When the reaction RuI2* → RuI* + I* on Ru(0001) is calculated with harmonic transition-state theory on rev-vdW-DF2 (remark: this method missed its lab check on barriers; a pose with a barely broken bond is lower), the base-10 logarithm of the per-site reverse rate constant in s⁻¹ at 300 °C and unit coverages is 11.6.
We ran harmonic transition-state theory on RPBE//rev-vdW-DF2 on the surface reaction SiF$_{3}$CH$_{3}$_ads → CH$_{3}$_ads + SiF$_{3}$_ads over Mo(110) (remark: the saddle is mainly another motion than the bond's breaking) and found that its base-10 logarithm of the per-site reverse rate constant in s⁻¹ at 300 °C and unit coverages is -0.7 and its log10 of the reactive sticking probability at 300 °C is -14.2.
We ran harmonic transition-state theory on optB88-vdW//rev-vdW-DF2 on the reaction of adsorbed H$_{2}$O with adsorbed Br to give adsorbed HBr and OH on the Si-terminated hexagonal MoSi$_{2}$(10$\bar{1}$1) surface (remark: the same calculation in rev-vdW-DF2 missed its lab check on barriers) and found that its base-10 logarithm of the per-site reverse rate constant in s⁻¹ at 300 °C and unit coverages is 10.4.
We ran harmonic transition-state theory on rev-vdW-DF2 on CN* → C* + N* on N-precovered Rh(111) (6.0 N/nm²) (1.01 nm² cell) (remark: this method missed its lab check on clean surfaces' barriers; the layer rearranges into a lower form than its reference; the layer has a lower arrangement that the search missed) and found that its base-10 logarithm of the per-site reverse rate constant in s⁻¹ at 300 °C and unit coverages is -0.8.
We ran harmonic transition-state theory on rev-vdW-DF2 on the reaction CNH* → CN* + H* on Si-terminated tetragonal WSi2(112) (remark: this method missed its lab check on barriers) and found that its base-10 logarithm of the per-site reverse rate constant in s⁻¹ at 300 °C and unit coverages is 1.1.
When the reaction Mo(NH3)(PF3)* → Mo(PF3)* + NH3* on Mo/N-terminated β-Mo2N(001) is calculated with harmonic transition-state theory on RPBE//rev-vdW-DF2 (remark: the program warned about an electronic state), the base-10 logarithm of the per-site reverse rate constant in s⁻¹ at 300 °C and unit coverages is 8.8.